DFT results

Na3LiMg4Al2P6O24 (space group #5), (011) slab by DFT-r2SCAN → surface energy per unit area 1.1 J m⁻²
Y4ZnS3 (space group I4/mmm) by DFT-r2SCAN → ratio of the second-largest to the largest principal plasma energy 0.89, solar-weighted absorptance of a planar surface 53 %, light transmittance τv of a layer of thickness 200 nm under daylight illumination 0.00 %, localized surface plasmon resonance quality factor −ε1/ε2 at 555 nm 0.00, reflectance R at λ = 555 nm 39 %, reflectance contrast between polarisations at 555 nm 10 points
OsZr8 (space group #148), no spin by DFT-r2SCAN → calculated E_gap 0.0 eV
Ru3NbTa2 (space group #51) by DFT-r2SCAN → formation energy -0.3 eV per atom